crystal; space group; functional; result
Na2TlGaSe4; I-42m; r2SCAN+rVV10; "field gradient Vzz (Na) -0.43 ×10²¹ V/m²; field gradient's asymmetry (Na) 0.33; quadrupole coupling size (Na) 1.09 MHz; highest NQR line (Na) 0.552 MHz; field gradient Vzz (Tl) -12.4 ×10²¹ V/m²; field gradient's asymmetry (Tl) 0.00"
Sn3BrF5; P21/c, no. 14; r2SCAN; "electrons per atom (filled shells, F 2p) 5.6; band centre from the valence band top (filled shells, F 2p) -4.65 eV"
Zr5CoPb3; P63/mcm; r2SCAN + SOC; "orbital moments (spins along c, Co) 0.078 μB; orbital moments (spins along a, Co) 0.065 μB"
ZnPtTaO6; P42nm, no. 102; HSE06; calculated least direct gap 0.15 eV